DFT results

Within r2SCAN with HSE06 band edges, B on Al's site in GaAl7N8 [Cm] (an ordered alloy, on the 4b site with 4 N neighbours at a mean 1.89 Å, in the growth that favours it most, with chemical potentials relative to the elements of -1.45 eV for B and -1.96 eV for Al) (remark: not checked against measurements) is found to have a ΔE_f(q = +1) with the Fermi energy at the VBM of 1.94 eV, a ΔE_f(q = 0) with the Fermi energy at the VBM of 2.02 eV, a ΔE_f(q = -1) with the Fermi energy at the VBM of 7.90 eV and a formation energy (E_F = E_g/2) of 2.02 eV. One H2O molecule in densified form of amorphous SiO₂ (at one cell's lowest site, centred 1.6 Å from the nearest atom of the undisturbed glass, closest contact H to O 1.64 Å, at rest) was studied in r2SCAN+rVV10 (remark: the glass is a bond-switching model), where its rigid-host harmonic frequency ω of guest mode 7 (in descending order of frequency) equals 570 cm^-1, its rigid-host harmonic frequency ω of guest mode 8 (in descending order of frequency) equals 330 cm^-1 and its rigid-host harmonic frequency ω of guest mode 9 (in descending order of frequency) equals 190 cm^-1. polar orthorhombic (Pca21) HfO₂ (stress-free, uniform polarization reversal with oxygen crossing the cation planes, through Pbcm) was studied in HSE06 on r2SCAN+rVV10 geometries, where its computed E_g (at the transition state) equals 5.92 eV. Within r2SCAN+rVV10 on rev-vdW-DF2 geometries, an ordered monolayer of the amine C8H19N (R-NH2 → RNH2*, R = octyl) on clean Co(0001) (4.76 molecules per nm², 1 per cell) (remark: not checked against measurements) is found to have a per-molecule reaction energy ΔE_r (from the uncoated surface and gaseous reactant, ΔE_r < 0 favorable) of -1.39 eV and a work function of the bare surface of 5.11 eV. Within B2GP-PLYP-D3(BJ)//ωB97X-D3(BJ), F⁻ formation from gaseous InFCl₂ by electron-induced ion-pair dissociation, leaving InCl₂⁺ (remark: not checked against measurements) is found to have a reaction threshold energy from thermochemistry at 0 K of 9.18 eV. Within ωB97M-V//ωB97X-D3(BJ), loss of F⁺ from gas-phase CHFClBr⁺ leaving neutral CHClBr (remark: not checked against measurements) is found to have a D(0 K) of 11.39 eV. Within B3LYP-D4/C-PCM, the Si(NH₂)₂(OH)-NHSiH₃ cluster model of silicon nitride at the third transition state of Si–N cleavage by NH₃(aq) (3 further explicit waters, etchant at 1 mol/L, associative path; at this point: H transfer) is found to have an internuclear distance of the scissile Si–N bond to the leaving group of 2.029 Å and an absolute value of the imaginary frequency of 809 cm^-1. solid Zr(C9H20N3)2Cl2 (C9H20N3 has SMILES CCN=C([N-]C(C)(C)C)N(C)C) (molecular crystal, space group P21/c, 4 formula units per primitive cell, an ordered model of a disordered crystal) was studied in rev-vdW-DF2, where its mean distance between bonded zirconium and chlorine atoms equals 2.468 Å, its mean distance between bonded zirconium and nitrogen atoms equals 2.219 Å, its nearest H–H distance between neighbouring molecules equals 2.07 Å, its nearest C–C distance between neighbouring molecules equals 3.34 Å and its smallest intermolecular C–H separation equals 2.79 Å. Within PBE0-D3(BJ)//ωB97X-D3(BJ), gaseous OEt (name: ethoxyl radical) (remark: this method's mean absolute error is over its lab check's limit; a structure keeps a stray imaginary mode) is found to have an electron affinity E(optimized neutral) − E(optimized anion) of 1.46 eV. Within harmonic transition-state theory on rev-vdW-DF2, the reaction Mo(CO)2(NO)* → Mo(CO)2* + NO* on Mo(110) (remark: this method missed its lab check on barriers; the barrier may be far too high, as the path may not begin at the reactant's lowest pose; no saddle, as the path falls straight to the products) is found to have a log10 of the forward rate coefficient in s⁻¹ at 200 °C of 7.3, a log10 of the forward rate coefficient in s⁻¹ at 300 °C of 8.2, a log10 of the forward rate coefficient in s⁻¹ at 400 °C of 8.8 and a log10(k_rev/s⁻¹) at 300 °C, per site at unit coverages of 8.7. Randomly located nickel vacancy defects (V_Ni) in Al₃Ni₂ [P-3m1, No. 164] (3.0 per 100 lattice sites, or 8% of the Ni sites) was studied in PBEsol, where its RMS atomic displacement from lattice sites equals 0.04 Å and its largest principal strain against the perfect crystal at equal volume (in any cell, uncertain by up to 2 points) equals 0.2 %. interstitial H in amorphous In-Ga oxide (In:Ga = 3:1) (180-atom sample no. 4, Fermi level at the conduction band minimum, against ½H2) was studied in HSE06 (relaxed in HSE06) (remark: a learned potential made the glass; not checked against measurements), where its min. E_f over sites (charge state +1) equals -1.17 eV, its E_form at the most stable site (q = -1, hydride only for q = -1) equals 0.96 eV and its E_form at the most stable site (OH beside 2 trapped e⁻, q = -1) equals 0.52 eV. an anatase cell of 8 TiO₂ units with 1 Pb and 2 Ta occupying Ti positions (lowest arrangement found, stress-free, space group P2) was studied in r2SCAN+rVV10 (remark: not checked against measurements), where its average Ti bond length equals 1.917 Å, its minimum Ti bond distance d_min equals 1.746 Å, its effective number of nearest neighbors around Ti equals 5.3, its maximum atomic displacement of Ti relative to its ideal position equals 0.29 Å, its average Ta bond length equals 1.972 Å and its minimum Ta bond distance d_min equals 1.896 Å. Within ωB97M-V//ωB97X-D3(BJ), electron-impact cracking of ZnCl₂(CO) gas to ZnCl(CO)⁺ + Cl + 2e⁻ (remark: not checked against measurements) is found to have a reaction threshold energy from thermochemistry at 0 K of 11.62 eV. Within PBEsol ΔSCF on r2SCAN+rVV10 geometries, a surface Si atom (bonded to 3 Ni, and to 2 O of the adsorbate; 0.3 Å above the adsorbate-free surface's top heavy atom) beside reacted O3 (split into O (on Si) and 2 × O (on Ni and Si)) on bare NiSi (010) substrate (Pnma axes, b < a, c) (coverage 0.89 per nm²) (remark: its lab check passed, but had no case like this; the thin slab distorts; the surface is metastable, as it has a lower form; other products may be lower) is found to have a Si 2p3/2 BE (vs. E_F, one-point calibration to experiment) of 100.83 eV and a Si 2p3/2 CLS relative to the substrate component of 1.07 eV. Within r2SCAN+rVV10 on r2SCAN geometries, a single Ru interstitial in borosilicate glass containing four B per 15 Si atoms (charge +3, Fermi level at mid-gap, mean over cells' lowest sites) (remark: not checked against measurements; the glass is a bond-switching model) is found to have a dissolution energy relative to bulk Ru of 10.87 eV and a solution energy referenced to the isolated Ru atom of 4.20 eV. Within LAK on r2SCAN geometries, an O atom (bonded to 2 In and 1 Ga; 3.76 Å from the defect) at an O vacancy holding one H (charge -1; as H on metal; the missing O was bonded to 2 In and 1 Zn; nearest metals In at 1.6 Å, In at 1.8 Å, Zn at 2.2 Å, Zn at 2.6 Å and In at 3.4 Å) in amorphous InGaZnO4 of low density (5.24 g/cm³) (remark: such values missed their lab check; a learned potential made the glass; metals trap two of the electrons, and in HSE06 such forms are almost never as stable as charge +1) is found to have a ¹⁷O quadrupolar coupling constant C_Q of 6.16 MHz. an isolated pair of neutral C and Sc atoms (lowest electronic state found, spin-unrestricted) was studied in scalar-relativistic r2SCAN, where its ⟨S²⟩ value at R = 0.35 Å equals 0.75, its ⟨S²⟩ value at R = 0.4 Å equals 0.75, its ⟨S²⟩ value at R = 0.45 Å equals 0.75, its ⟨S²⟩ value at R = 0.5 Å equals 0.75, its ⟨S²⟩ value at R = 0.6 Å equals 0.75 and its ⟨S²⟩ value at R = 0.7 Å equals 0.75. the gas-phase dissociative ionization e⁻ + SiF3(NMe2) → SiF3⁺ + NMe2 + 2 e⁻ was studied in r2SCAN-D4//ωB97X-D3(BJ) (remark: not checked against measurements), where its reaction threshold energy from thermochemistry at 0 K equals 13.42 eV. P63mc 4H-SiC with 2.78% Al occupancy of the Si sublattice (1.3×10²¹ cm⁻³) (periodic array of neutral dopants, site beside 4 C (hexagonal), at the undoped r2SCAN lattice, site symmetry 3m, no spin-orbit coupling) was studied in LAK on r2SCAN geometries (remark: the same calculation in HSE06 missed its lab check; another form is close in energy, and other methods may prefer it), where its hole optical mass equals 1.17 m_0 and its unscreened plasma frequency equals 1.26 eV. Within HSE06, a substitutional sulfur dopant in alpha-germanium (with the pure elements as reservoirs) (remark: an unsure finite-size correction; not checked against measurements) is found to have a formation energy (E_F = E_g/2) of 1.54 eV, a lowest-formation-energy charge state at midgap of 1 e, a ΔE_f(q = +2) with the Fermi energy at the VBM of 0.98 eV, a ΔE_f(q = +1) with the Fermi energy at the VBM of 1.16 eV and a ΔE_f(q = 0) with the Fermi energy at the VBM of 1.67 eV. the gas-phase reaction SO2Cl2 → SO2Cl + Cl was studied in a collision-limit estimate on ωB97M(2)//PBE0-D3(BJ) (remark: not checked against measurements), where its log10 of an upper bound on the high-pressure rate constant in s⁻¹ at 200 °C equals -9.7, its log10 of an upper bound on the high-pressure rate constant in s⁻¹ at 300 °C equals -5.0 and its log10 of an upper bound on the high-pressure rate constant in s⁻¹ at 400 °C equals -1.6. a 3C-SiC crystal (F-43m) with 3.0×10²¹ nitrogen atoms per cubic centimeter incorporated on 6.25% of its silicon sites (periodic array of neutral dopants, at the undoped r2SCAN lattice, site symmetry 3m, no spin-orbit coupling) was studied in TASK on r2SCAN geometries (remark: not checked against measurements), where its shift of the conduction band minimum on doping, referenced to the host atomic cores equals 0.264 eV, its Bloch character retained by the conduction band edge equals 81 %, its projection of the CBM state onto N equals 3.0 % and its conduction band edge spin splitting (minority minus majority) equals -0.060 eV. Within optB88-vdW//r2SCAN+rVV10, the reaction [C2H5O]* + MoCl5 → Cl* + [C2H5O]MoCl4 at a full inhibitor layer of ethanol (bound by EtOH + OH* → C2H5O* + H2O; 5.4 per nm²) on amorphous Al2O3 with 7.2 OH per nm² (1.11 nm² cell) (remark: not checked against measurements; one patch of a glass that a learned potential made; the slab has a lower form) is found to have a ΔE, separated reactants → separated products of -0.33 eV. the hydrogen adatom on the HfSi (210) facet terminated by Si (axis convention b < c < a) was studied in r2SCAN+rVV10//rev-vdW-DF2 (remark: the same calculation in rev-vdW-DF2 missed its lab check), where its reaction energy of formation from gaseous H₂ equals -0.27 eV. the aqueous half-reaction [Ir(OH)6]²⁻ + H⁺ + e⁻ ⇌ [Ir(OH)5(H2O)]²⁻ was studied in r2SCAN-D4/SMD//B3LYP-D4 with no outer waters (remark: the same calculation in ωB97M-V/SMD missed its lab check; the method's mean absolute error on like measurements is 0.26 V), where its E⁰ vs. standard hydrogen electrode equals -0.36 V. Within BEEF-vdW on rev-vdW-DF2 geometries, an ordered monolayer of the carboxylic acid C12H24O2 (R-COOH → RCOO* + ½ H2, R = undecyl) on clean Cu(111) (remark: not checked against measurements; a small difference, which magnifies errors) is found to have a reaction energy ΔE_r per molecule inserted into the monolayer (from 3.64 to 4.55 molecules/nm², negative if downhill) of -1.0 eV and a reaction energy ΔE_r per molecule inserted into the monolayer (from 4.55 to 5.21 molecules/nm², negative if downhill) of -0.3 eV. an isolated pair of neutral Cu and Sb atoms (lowest electronic state found) was studied in scalar-relativistic r2SCAN, where its highest occupied molecular orbital energy at a separation of 0.3 Å equals -2.88 eV, its highest occupied molecular orbital energy at a separation of 0.35 Å equals -2.33 eV, its highest occupied molecular orbital energy at a separation of 0.4 Å equals -2.68 eV, its highest occupied molecular orbital energy at a separation of 0.45 Å equals -7.29 eV, its highest occupied molecular orbital energy at a separation of 0.5 Å equals -7.04 eV and its highest occupied molecular orbital energy at a separation of 0.6 Å equals -6.51 eV. Within PBEsol, an nitrogen vacancy in a TiN(001)/a-Ta₂O₅/TiN(001) electrode stack (in the electrode's outer plane at interface 1, at a site bonded to 1 Ta + 5 Ti, 8.6×10¹³ per cm²) (remark: one site in one model; the oxide holds a little charge at the Fermi level; only its sign was checked against measurements) is found to have a shift in electron barrier height (positive if the EWF increases) of -0.01 eV. Within optB88-vdW//rev-vdW-DF2, the reaction H2* → 2 H* on Si-terminated tetragonal MoSi2(112) precovered with 14.5 O per nm² (1.24 nm² cell) (remark: the same calculation in rev-vdW-DF2 missed its lab check on clean surfaces' barriers; the layer has a lower arrangement that the search missed; the surface itself rearranges; may include a further rebuilding of the surface) is found to have an apparent activation energy relative to the gas-phase reactant of 0.92 eV. fcc Rh(111) with an ordered (1×1) H monolayer (primitive surface cell) was studied in PBEsol + Boltzmann transport (remark: the same calculation in r2SCAN missed its lab check; the layer's order was imposed; the layer has no moiré or disorder to scatter from), where its drift-momentum loss fraction 1 − p on electron scattering (specular = 0) equals 0.586 and its surface-scattering contribution to the resistivity–thickness product per surface, thick-film limit equals 3.06 μΩ cm nm. Within B3LYP-D4/C-PCM, the third intermediate in the aqueous cleavage of the Si-N bond of Si(NH2)2F-NHSiH3 (a cluster model of silicon nitride) by water (helped by H2PO4⁻) (3 further explicit waters, etchant at 1 mol/L, associative path; at this point: adduct) is found to have an internuclear distance of the scissile Si–N bond to the leaving group of 1.760 Å, a length of the new Si-O bond of 1.677 Å and an angle between the newly bound group and the leaving group at the reaction center of 119 degrees.